triclinic C₄H₈N₃O₄As [P1, No. 1] by rVV10 -> computed minimum direct band gap 3.417 eV
monoclinic O₄WZn [P2/c, No. 13], +2% uniaxial deformation along [001] by DFT-PBEsol -> computed minimum direct band gap 2.824 eV
C3H5N5 [P21/c], at 2 GPa by rVV10 -> computed minimum direct band gap 3.253 eV
monoclinic BiBr₂SbSr₄ [P2₁/m, No. 11] by DFT-PBEsol -> computed minimum direct band gap 0.679 eV